DFT results

Compound & Space group & Functional & Average distance from Te to its 4 nearest neighbors [Å] \\
\hline
ScNi6C2Te2 & Pm & PBEsol & 2.550 \\